Calculated properties

Formula & Space group & System & Method & Remark & Result \\
\hline
Tl4InBr5 & I4/m & (110) surface, 7.3 Å film & vdW-DF2 & - & IP 5.28 eV \\
Ti5Ru6As & - & (001) film, about 13 Å thick (on the ordered crystal's own axes), with Mn for the outermost Ti & HSE12s & - & N(E) within ~0.2 eV of E_F 0.228 states/eV per atom; degree of spin polarisation around E_F 4.70 %; max. atomic spin moment m_s 4.524 μ_B \\
BaAuGa(001) surface & P213 & 6.9 Å thin film & PET-OMAD-S (machine-learned potential) & - & surface energy per unit area 0.66 J/m² \\
CdRhF6 & R-3 & - & PBEsol & - & N(E) within ~0.4 eV of E_F 0.617 states/eV per atom; degree of spin polarisation around E_F -59.43 %; max. atomic spin moment m_s 0.580 μ_B \\
La2Pt4Al3Sn & P-4m2 & neutral antisite La on the Al sublattice (La(Al)) (4-fold site), 30-atom simulation cell & rev-vdW-DF2 & - & N(E) within ~0.4 eV of E_F 0.573 states/eV per atom \\
RuInI6 & C2 & ultrathin sheet, layer count 1 & HSE06+D3(BJ) & - & EA 5.21 eV \\
Fr2LaAgBr6 & Fm-3m & - & r²SCAN & - & theoretical width of the largest electronic gap close to E_F 3.740 eV; theoretical gap between the highest occupied and lowest unoccupied levels 3.740 eV \\
YB4(101) surface & P4/mbm & 6.9 Å thin film & optB88-vdW & doubtful: it includes the strain energy of another functional's geometry & surface energy per unit area 2.59 J/m² \\
CoPS(010) surface & Pmn21 & 13.1 Å thin film & HISS & doubtful & WF 5.36 eV \\
MnFe3Ni(110) surface & I4mm & 3.9 Å thin film & r²SCAN & doubtful & WF 4.42 eV \\
L12 Pt3Al & - & Ti-on-Pt substitution (Ti(Pt)), dopant: Ti, 8.33% & r²SCAN & - & N(E) within ~0.4 eV of E_F 0.367 states/eV per atom \\
SrAsH & P21/m & - & r2SCAN+D3(BJ)+SOC & - & effective mass of electrons 0.42 m_0 \\